Calculated properties

| Crystal | Symmetry | Theory | Remark | Magnetic moment [μB/atom] | measured |
|---|---|---|---|---|---|
| Sc3KO5 | P-6m2 | r2SCAN meta-GGA | - | 0.00 | - |
| Ga12O17 | P6_3/mmc | r2SCAN meta-GGA | - | 0.00 | - |
| Ga11In12Si2P23 | Cm | r²SCANh | - | 0.00 | - |
| Sc3ZrC2NHF | R3m | r2SCAN meta-GGA | - | 0.00 | - |
| GaInNa2Se4 | P2/m | HSE06 hybrid DFT | - | 0.00 | - |
| Zr2Y2CeK2O10 | I4/mmm | r2SCAN meta-GGA | - | 0.00 | - |
| Ni3Pt | P63/mmc | r2SCAN meta-GGA | - | 0.70 | Ni0.75Pt0.25 (alloy): saturation moment per atom 0.44 μB |
| PaNi2Ga | Fm-3m | r2SCAN meta-GGA | - | 0.00 | - |
| Lu2HfSnS6 | Fdd2 | r²SCAN+rVV10 | - | 0.00 | - |
| CaSiN2 | P212121 | HSEsol | - | 0.00 | - |
| W2AcSi2C | P4/mmm | r2SCAN meta-GGA | - | 0.00 | - |
| SnMgSm | I4/mmm | r2SCAN meta-GGA | 4f moments left out | 0.00 | - |
| La3Se4 | I-43d | r2SCAN meta-GGA | - | 0.00 | - |
| LiCuHf2N2Se2 | P2/m | HSE06 hybrid DFT | - | 0.00 | - |
| Ti3Mg5Li2O5N3F2 | P4/mmm | r2SCAN meta-GGA | - | 0.00 | - |
| InIr2LaN | Cmcm | r2SCAN meta-GGA | - | 0.00 | - |
| Zn16TiGe7Si8As32 | P-4 | r²SCANh | - | 0.00 | - |
| AlMoB MAB phase | - | r²SCAN+rVV10 | - | 0.00 | - |
| W2P | P4/nmm | DFT-LDA | - | 0.00 | - |
| Ba35ZnO36 | Cm | r²SCAN0 | - | 0.00 | - |
| Pd21Ni4Zr7 | P6_3/mmc | r2SCAN meta-GGA | - | 0.00 | - |
| Sc3C2Cl | P-3m1 | r²SCAN+rVV10 | - | 0.00 | - |
| Sn6Mg2Na4B9N9Se16 | P3m1 | r²SCAN+rVV10 | - | 0.00 | - |
| Al3Pt2 | P-3m1 | r2SCAN meta-GGA | - | 0.00 | - |